crystal, case, theory, remark, thermodynamic energy threshold E_thr at 0 K [eV]
gas-phase dipolar dissociation e⁻ + CuCl(PH3) → CuCl⁻ + PH3⁺ + e⁻, -, B2GP-PLYP-D3(BJ)//ωB97X-D3(BJ), not checked against measurements, 10.23
gas-phase dissociative electron attachment e⁻ + Si2H5(NiPr2) → SiH3SiH2N(CH(CH3)2)CHCH3 + CH3⁻, parent molecule: (diisopropylamino)disilane, CCSD(T)//ωB97X-D3(BJ), not checked against measurements, 3.36
the gas-phase dissociative ionization e⁻ + ScH → Sc + H⁺ + 2 e⁻, -, CCSD(T)//ωB97X-D3(BJ), not checked against measurements; a ground state's spin is unsure, 15.87
dissociative electron capture by gaseous RuO2H to give RuO2 + H⁻, -, ωB97M-V//ωB97X-D3(BJ), not checked against measurements, 1.67
the gas-phase dissociative electron attachment e⁻ + MoO2(OEt) → MoO2⁻ + OEt, -, PBE0-D3(BJ)//ωB97X-D3(BJ), not checked against measurements; a structure keeps a stray imaginary mode, 2.25
gas-phase dissociative ionization e⁻ + AlMe(OMe) → AlMe + OCH3⁺ (rearranged) + 2 e⁻, -, CCSD(T)//ωB97X-D3(BJ), not checked against measurements, 10.52
gas-phase dissociative electron attachment e⁻ + InMe(OMe)2 → InMe(OMe)⁻ + OCH3, -, PBE0-D3(BJ)//ωB97X-D3(BJ), not checked against measurements, 1.22
gas-phase ion-pair dissociation e⁻ + TaCl4 → TaCl3⁺ + Cl⁻ + e⁻, -, CCSD(T)//ωB97X-D3(BJ), not checked against measurements, 8.33
gas-phase ion-pair formation e⁻ + Mo(NtBu)2Me → Mo(NtBu)Me⁻ + NtBu⁺ (rearranged) + e⁻, -, B2GP-PLYP-D3(BJ)//ωB97X-D3(BJ), not checked against measurements; spin-contaminated, 10.49
"SH⁻ formation from gaseous Si(SH)4 by electron-induced ion-pair dissociation, leaving Si(SH)3⁺", -, PBE0-D3(BJ)//ωB97X-D3(BJ), not checked against measurements, 8.17
the gas-phase dissociative ionization e⁻ + IrO2F2 → IrO2F⁺ + F + 2 e⁻, -, r²SCAN-D4//ωB97X-D3(BJ), not checked against measurements, 13.07
gas-phase dissociative electron attachment e⁻ + SH(OEt) → S(OEt)⁻ + H, -, r²SCAN-D4//ωB97X-D3(BJ), not checked against measurements, 1.59
gas-phase dissociative ionization e⁻ + Rh(MeCp)(C2H4)2 → Rh(MeCp)(C2H4)⁺ + C2H4 + 2 e⁻, -, ωB97M-V//ωB97X-D3(BJ), not checked against measurements, 8.02
gas-phase dissociative electron attachment e⁻ + CuCp(CNMe) → CuCp⁻ + CNMe, CNMe: methyl isocyanide, r²SCAN-D4//ωB97X-D3(BJ), not checked against measurements; a structure keeps a stray imaginary mode, 1.64
reaction (CF3)2CHOH(g) + e⁻ → CF3CHCF3(g) + OH⁺(g) + 2e⁻, parent molecule: hexafluoroisopropanol, B2GP-PLYP-D3(BJ)//ωB97X-D3(BJ), this method's mean absolute error is over its lab check's limit, 16.89
gas-phase dissociative electron attachment e⁻ + AlMe2(NSi2H6) → AlMe(NSi2H6)⁻ + CH3, -, B2GP-PLYP-D3(BJ)//ωB97X-D3(BJ), not checked against measurements, 2.15